crystal & theory & Eb [eV] & log10 of the threshold voltage shift in mV & decimal logarithm of the gate current per unit area in amperes per square centimetre & random telegraph noise as log₁₀(RTN/µV) \\
\hline
threefold F in HfO2, 2 nm on 1.43 nm of SiO2 with a dipole of −0.2 V & r2SCAN (Freysoldt) & 0.000 & -0.633 & -3.11 & 1.94 \\